Computed values

HSE06 hybrid DFT predicts that a 2D slab of Ge2 S1 Se1 has an ionization potential (IP) of 4.52 eV.
PBE0@PBE gives a 2D slab of t-BaSnF4 (2 layers) an ionization potential (IP) of 6.66 eV.
PBE+D3 predicts that the (11-20) delafossite CuInO2 surface (10.1 Å film) has an ionization potential (IP) of 4.57 eV.
r2SCAN meta-GGA predicts that a 2D slab of trigonal platinum sulfide (PtS2) [P-3m1, no. 164] (3 layers) has an ionization potential (IP) of 5.61 eV.
r2SCAN+D3(BJ)-ATM gives the (0 1 0) surface of monoclinic indium gallium aluminum nitride (InGa4AlN6) [Cm, no. 8] (9.8 Å film) an ionization potential (IP) of 6.23 eV.
PBE+D3(BJ) predicts that a 2D slab of rhombohedral Cl1 N1 Zr1 [R-3m, no. 166] (1 layer) has an ionization potential (IP) of 6.67 eV.
PBE0@PBE gives the (110) surface of ZnO [F-43m] (8.0 Å film) an ionization potential (IP) of 7.81 eV. Measurements on ZnO (P63mc) find an ionisation energy of 7.4 eV.
PBE+D3 predicts that a 2D slab of rhombohedral B4 N3 P1 [R-3m, no. 166] (1 layer) (remark: doubtful) has an ionization potential (IP) of 5.83 eV.
r2SCAN+D3(BJ)-ATM gives the (1 0 0) tetragonal As1 K1 Na2 O4 surface [I-42m, no. 121] (14.3 Å film) an ionization potential (IP) of 6.55 eV.
DFT (PBEsol) gives the (1 0 0) surface of monoclinic scandium aluminum nitride (Sc3Al2N5) [C2/m, no. 12] (13.2 Å film) an ionization potential (IP) of 4.07 eV.
PBEsol+D3(BJ) predicts that the (10-10) surface of PbCa2F6 [P-3m1] (13.7 Å film) has an ionization potential (IP) of 6.38 eV.
r2SCAN meta-GGA predicts that the (11-20) trigonal Ge1 Si2 Sn1 surface [P3m1, no. 156] (8.2 Å film, hydrogen-capped) has an ionization potential (IP) of 4.87 eV.
DFT (PBE) predicts that a 2D slab of Br3 Cd2 Cl1 has an ionization potential (IP) of 7.50 eV.
r2SCAN meta-GGA predicts that the (111) surface of antifluorite Mg2Sn [Fm-3m] (11.8 Å film) has an ionization potential (IP) of 3.46 eV.
r2SCAN meta-GGA gives a 2D slab of Bi3 S4 Sb3 Se3 Te2 (remark: doubtful) an ionization potential (IP) of 5.70 eV.
PBEsol+D3(BJ) predicts that the (110) surface of zinc-blende InSb [F-43m] (13.8 Å film) has an ionization potential (IP) of 4.56 eV. Experiment gives it an ionisation energy of 4.77 eV (single crystal, (110) face, photoelectric threshold).
rev-vdW-DF2 gives a 2D slab of monoclinic Mo2 S3 Se1 [P21/m, no. 11] (1 layer) (remark: doubtful) an ionization potential (IP) of 5.76 eV.
r2SCAN meta-GGA predicts that the (10-10) surface of wurtzite InN [P63mc] (9.2 Å film) has an ionization potential (IP) of 5.21 eV.
HSE06@PBE gives a 2D slab of tetragonal tungsten sulfide (WS3) [P4/ncc, no. 130] (2 layers) an ionization potential (IP) of 5.94 eV.
DFT (PBEsol) gives the (0 0 1) surface of tetragonal scandium gallium nitride (Sc2GaN3) [I4/mmm, no. 139] (6.6 Å film) an ionization potential (IP) of 3.47 eV.
HSE06@PBE gives the (0 0 1) monoclinic Ge1 O4 Si1 surface [P21/c, no. 14] (7.1 Å film) an ionization potential (IP) of 8.54 eV.
DFT (PBE) gives the (11-20) surface of GaAlInP3 [P3m1] (5.9 Å film) an ionization potential (IP) of 5.47 eV.
HSE06 hybrid DFT gives the (0 0 1) surface of orthorhombic copper tantalum sulfide (CuTaS3) [Pnma, no. 62] (5.8 Å film) an ionization potential (IP) of 6.10 eV.
revTPSS gives a sheet of BiSc3Se2Te4 (remark: doubtful) an ionization potential (IP) of 5.81 eV.
PBE+D3(BJ) predicts that a sheet of rhombohedral SbI3 [R-3] (2 layers) has an ionization potential (IP) of 6.00 eV.
HSE06 hybrid DFT gives the (010) surface of CdBiO2Br [P21/m] (6.3 Å film) an ionization potential (IP) of 6.67 eV.
DFT-LDA gives the (11-20) surface of trigonal cadmium zinc telluride (CdZnTe2) [P3m1, no. 156] (8.8 Å film) an ionization potential (IP) of 5.60 eV.
DFT-LDA predicts that a 2D slab of 3R-MoTe2 (2 layers) (remark: doubtful) has an ionization potential (IP) of 4.34 eV. In the lab, MoTe2 (P63/mmc) shows an ionisation energy of 4.9 eV ((0001) face, photoemission).
HSE06@PBE gives a sheet of In2TeSe [Cm] (1 layer) an ionization potential (IP) of 6.03 eV.
HSE06@PBE predicts that the (1 0 0) surface of orthorhombic gallium aluminum phosphide (Ga2AlP3) [Imm2, no. 44] (7.7 Å film) has an ionization potential (IP) of 5.97 eV.
DFT (PBEsol) predicts that the (1 0 0) surface of orthorhombic tin germanide (SnGe) [Pmna, no. 53] (4.3 Å film, hydrogen-capped) has an ionization potential (IP) of 4.92 eV.
DFT-LDA predicts that the (010) surface of ScCu2AlO4 [C2/m] (6.1 Å film) has an ionization potential (IP) of 4.90 eV.